First-principles data

1. Cs4Hg3ZnIn2Al2Te12 (C2): r²SCAN D_calc 5.25 g cm⁻³, E_compound − E_competing phases 2 meV atom⁻¹, cohesion energy 2.62 eV/atom